First-principles data

Calculations on the F_Mo–F_Mo pair (both F atoms off-center) in cubic Mo (space group #229) (108-site supercell, 2.52 Å apart on lattice sites 4.46 Å apart, 3 shared host neighbours, each F beside 5 Mo) with RPBE on rescaled r2SCAN geometries (remark: the same calculation in r2SCAN missed its lab check on indium's pairs in Cu and Ag; may include binding to the vacancy beside F; the interaction reaches far, so further shells and periodic images may matter) yield a binding energy of the complex (positive if association is favoured) of 0.433 eV.
Calculations on GaAlAs₂ (P-4m2) doped with carbon to 6.8×10²⁰ cm⁻³ (6.25% of the gallium sites) (periodically doped ordered alloy, neutral impurities, r2SCAN cell parameters from before doping, excluding SOC) with LAK on r2SCAN geometries (remark: not checked against measurements) yield a net magnetic moment per dopant of 0.79 Bohr magnetons, a C local moment of 0.10 Bohr magnetons and a magnetic moment μNN on the neighbors of C of 0.16 Bohr magnetons.
With DD-r2SCAN, we obtain for the complex formed by a gallium vacancy and a tellurium atom occupying a phosphorus lattice site in zinc-blende GaP (space group #216) (most stable geometry for each charge state) (remark: the spin is unsure; not checked against measurements) a defect relaxation volume for q = 0 of 4.4 Å³, a (dE_f/dε_∥)_min over orientations, (001) biaxial strain, tension positive, q = 0 of -59 meV/%, a maximum dE_f/dε over defect orientations for biaxial tensile strain in the (001) plane, charge state 0 of -13 meV/%, a lowest slope of formation energy vs. tensile strain among defect orientations, uniaxial stress along [110], charge 0 of -45 meV/% and a strain sensitivity of the defect formation energy under [110] uniaxial tensile stress, signed maximum over orientations (q = 0) of 0 meV/%.
With PBEsol ΔSCF on HSE06 geometries, we obtain for an added N atom (bonded to 2 Ga at 1.91 to 1.95 Å, 1 Zn at 1.95 Å and 1 In at 2.17 Å; 2.2 Å into the amorphous InGaZnO4 from the interface) at an O vacancy with added N (charge -1; 2.2 Å into the amorphous InGaZnO4 from the interface) in a stack of bilayer model 2 of a-SiO₂ on top of a-InGaZnO₄ (remark: atoms' shifts narrowly missed their lab check; one small model of the interface; includes a wider rearrangement of the stack) a N 1s core-electron binding energy (CEBE) relative to Ev of amorphous InGaZnO₄, after one-point calibration to experiment of 395.32 eV.